Calculated properties

Formula  Case  Functional  Remark  Result
amorphous ternary oxide containing indium and zinc in a mole ratio of 1 to 2  Zn atom (bonded to 4 O; to 5 O without the defect; 2.65 Å from the defect) at interstitial H (charge -1; as a hydroxyl; nearest metals Zn at 2.5 Å, Zn at 2.6 Å, Zn at 2.6 Å, In at 2.7 Å and In at 2.7 Å)  LAK on r2SCAN geometries  such values missed their lab check; a learned potential made the glass; it may ionize in a larger cell; metals trap two of the electrons, and in HSE06 such forms are almost never as stable as charge +1; includes a lasting rearrangement of the glass  ⁶⁷Zn quadrupole coupling constant (C_Q) 20.5 MHz
gaseous SiF3(OAc)  name: (acetato)trifluorosilane  binary-encounter-Bethe (BEB) theory on G0W0 levels//ωB97X-D3(BJ)  this method missed its lab check  peak electron-impact TICS 12.6 Å²
F-terminated α-Al₂O₃(0001) (15.3 F/nm²)  reaction Al* + 3 F* + 2 N2H4(g) → Al vacancy + AlF3(N2H4)2(g) at a top Al atom (originally bonded to 3 O and 3 F), in-plane supercell area: 1.37 nm2  ωB97M-V//r2SCAN+rVV10  not checked against measurements  energy of the overall reaction per atom removed 1.82 eV
TS2 of the OH⁻-mediated Si-Si bond cleavage in water for the silicon model cluster SiH₂(SiH₃)-SiH₃  2 further explicit waters, etchant at 1 mol/L, associative path; at this point: Si-Si breaks  B3LYP-D4/C-PCM  -  Si–Si distance to the leaving group 2.726 Å; magnitude of the imaginary vibrational frequency 107 cm^-1